gaseous GeFI3, name: fluorotriiodogermane by G0W0@ωB97X-D3(BJ)//ωB97X-D3(BJ) (remark: not checked against measurements) => negative of the energy of occupied level 9 relative to vacuum, counted from the highest, degenerate levels grouped 21.7 eV, negative of the energy of occupied level 10 relative to vacuum, counted from the highest, degenerate levels grouped 22.8 eV, negative of the energy of occupied level 11 relative to vacuum, counted from the highest, degenerate levels grouped 36.2 eV
gaseous CHFBrI, name: bromofluoroiodomethane by G0W0@ωB97X-D3(BJ)//ωB97X-D3(BJ) (remark: not checked against measurements) => negative of the energy of occupied level 9 relative to vacuum, counted from the highest, degenerate levels grouped 21.2 eV, negative of the energy of occupied level 10 relative to vacuum, counted from the highest, degenerate levels grouped 23.2 eV, negative of the energy of occupied level 11 relative to vacuum, counted from the highest, degenerate levels grouped 26.1 eV, negative of the energy of occupied level 12 relative to vacuum, counted from the highest, degenerate levels grouped 38.7 eV